Calculated properties

a Ge-centred dangling bond with Si₂Ge back-bonds near the SiO2/Si0.5Ge0.5(001) interface with Si0.5Ge0.5 at its own relaxed lattice constant (0.5 Å into the Si0.5Ge0.5 from interface 2, total charge +1, reaction: Ge-H → bare Ge + H in a nearby bond) was studied in DFT-HSE06 (remark: one path at one site in one model; this method missed its lab check), where its energy of the transition state relative to the neutral passivated site alone and a hole at the valence-band edge of Si0.5Ge0.5 equals 2.50 eV.